* Sb4SeS3I4 (Pm, #6): r2SCAN+rVV10 (remark: doubtful) directional harmonic mean hole mass ⟨1/mh*⟩⁻¹ 1.170 m_e
* TiAsCl (P3m1, #156): rev-vdW-DF2 directional harmonic mean hole mass ⟨1/mh*⟩⁻¹ 1.683 m_e
* Y2AlGaO6 (R-3, #148): PW91 directional harmonic mean hole mass ⟨1/mh*⟩⁻¹ 1.037 m_e
* In3Ga3P2As4 (C222, #21): r2SCAN directional harmonic mean hole mass ⟨1/mh*⟩⁻¹ 0.075 m_e
* SnO (Pmn21), sheet, 3 layers: PBE+D3(BJ) (remark: doubtful) directional harmonic mean hole mass ⟨1/mh*⟩⁻¹ 2.102 m_e
* Bi2SSeTe, sheet: r2SCAN (remark: doubtful) directional harmonic mean hole mass ⟨1/mh*⟩⁻¹ 0.426 m_e
* CdZn4S5 (R3m, #160): r2SCAN directional harmonic mean hole mass ⟨1/mh*⟩⁻¹ 0.556 m_e
* Hf4SiGe3O16 (P-43m, #215): PBE (remark: doubtful) directional harmonic mean hole mass ⟨1/mh*⟩⁻¹ 2.829 m_e
* Sn3Se2S4 (P-1, #2), sheet, 2-layer: r2SCAN+D3(BJ)-ATM (remark: doubtful) directional harmonic mean hole mass ⟨1/mh*⟩⁻¹ 0.466 m_e
* HfTiSn2O8 (P3m1, #156): r2SCAN (remark: doubtful) directional harmonic mean hole mass ⟨1/mh*⟩⁻¹ 4.000 m_e
* AlInO3 (R3c): mBJ directional harmonic mean hole mass ⟨1/mh*⟩⁻¹ 3.073 m_e
* Bi2SeSI2 (Pmc21, #26): r2SCAN directional harmonic mean hole mass ⟨1/mh*⟩⁻¹ 1.546 m_e
* PdTa2N3Br3 (Cm): LDA directional harmonic mean hole mass ⟨1/mh*⟩⁻¹ 0.587 m_e
* Li3NbTe2S2 (Cmm2, #35): PBEsol directional harmonic mean hole mass ⟨1/mh*⟩⁻¹ 1.139 m_e, modulus of rigidity (Hill average) 5.04 GPa, Young's modulus E in the Hill approximation 13.03 GPa, maximum zone-centre vibrational frequency of the computational cell 468.7 1/cm, mixing enthalpy with respect to P-43m Li3NbS4 and P-43m Li3NbTe4 -8.608 meV atom⁻¹, Voigt-Reuss-Hill Poisson ratio ν_VRH 0.294
* SnPtS4 (P2/m), sheet, 2 layers: LDA directional harmonic mean hole mass ⟨1/mh*⟩⁻¹ 0.807 m_e
* GeBiSbSe4 (R3m, #160): LDA (remark: doubtful: the gap is so narrow that the bands may be inverted) directional harmonic mean hole mass ⟨1/mh*⟩⁻¹ 0.213 m_e
* GaBP2 (P3m1): PBE+D4 directional harmonic mean hole mass ⟨1/mh*⟩⁻¹ 0.320 m_e
* Al4Sb3As (P-43m, #215): r2SCAN directional harmonic mean hole mass ⟨1/mh*⟩⁻¹ 0.207 m_e, modulus of rigidity (Hill average) 34.83 GPa, Young's modulus E in the Hill approximation 87.49 GPa, maximum zone-centre vibrational frequency of the computational cell 357.7 1/cm, mixing enthalpy with respect to F-43m AlAs and F-43m AlSb 27.47 meV atom⁻¹
* Lu2AlGaO6 (R3): PBE (remark: doubtful) directional harmonic mean hole mass ⟨1/mh*⟩⁻¹ 2.598 m_e
* monoclinic InSe (C2/m, #12), sheet, 1-layer-thick film: LDA directional harmonic mean hole mass ⟨1/mh*⟩⁻¹ 0.634 m_e
* GeBiSbTe4 (R3m, #160): r2SCAN+rVV10 directional harmonic mean hole mass ⟨1/mh*⟩⁻¹ 0.059 m_e
* Sb3AsO6 (P21, #4): PBE+D3 directional harmonic mean hole mass ⟨1/mh*⟩⁻¹ 1.413 m_e
* Ga2SeS (P63mc, #186), sheet, 1-layer-thick film: LDA directional harmonic mean hole mass ⟨1/mh*⟩⁻¹ 2.832 m_e
* Cs4SnGeCl12 (R-3m, #166): r2SCAN+D3(BJ)-ATM (remark: doubtful) directional harmonic mean hole mass ⟨1/mh*⟩⁻¹ 2.274 m_e